First-principles data

HSE run on monoclinic ZrO2 (P21/c), Si on Zr's site next to Ti on Zr's site, charge -1, spin 1/2, about C1 symmetry finished: total spin-up minus spin-down population of the O atoms = 0.08 electrons, total spin-up minus spin-down population of the Si atoms = 0.00 electrons, total spin-up minus spin-down population of the Ti atoms = 0.90 electrons, total spin-up minus spin-down population of the Zr atoms = 0.02 electrons
HSE run on zirconium silicate (I4_1/amd, no. 141), P_{Si}-P_{Si} pair, q = +1, S = 1/2, approximate Cs symmetry (remark: this charge is never the stable one) finished: total spin-up minus spin-down population of the O atoms = 0.22 electrons, total spin-up minus spin-down population of the P atoms = 0.01 electrons, total spin-up minus spin-down population of the Si atoms = 0.02 electrons, total spin-up minus spin-down population of the Zr atoms = 0.75 electrons
HSE run on tetragonal strontium titanate, Ru_{Ti} defect, q = +1, S = 3/2, approximately C1 symmetry (remark: some of the distortion may be the host's own) finished: total spin-up minus spin-down population of the O atoms = 0.95 electrons, total spin-up minus spin-down population of the Ru atoms = 2.02 electrons, total spin-up minus spin-down population of the Sr atoms = 0.01 electrons, total spin-up minus spin-down population of the Ti atoms = 0.01 electrons